DFT results

Formula & Symmetry & Case & Functional & Remark & Result \\
\hline
underdense amorphous InGaZnO$_4$ of density 5.53 g/cm³ & - & In atom (neighbours O at 2.09, 2.15, 2.21 and 2.32 Å; nearest metal Ga at 3.00 Å; 2.01 Å from the defect) with the most spin in its sphere at an O vacancy (charge +1; the missing O was bonded to 2 In and 1 Ga; nearest metals In at 2.0 Å, In at 2.2 Å, Ga at 2.8 Å, Zn at 3.8 Å and Zn at 4.0 Å) & LAK on r2SCAN geometries & a learned potential made the glass; this form is never the stable one in HSE06 & site-projected s spin magnetisation (PAW sphere) 0.122 electrons; spin-up minus spin-down p occupancy of the atom's PAW sphere 0.082 electrons; on-site d spin population (PAW sphere) 0.003 electrons \\
GeSi3 & P-4m2 & Co on Si's site, an ordered alloy, on the 1c site with 4 Si neighbours at a mean 2.36 Å & DFT (r2SCAN) & - & number of unpaired electrons (q = +1) 0.0; number of unpaired electrons (q = 0) 1; μ_Co in the PAW sphere at defect charge state q = 0 0.70 Bohr magnetons \\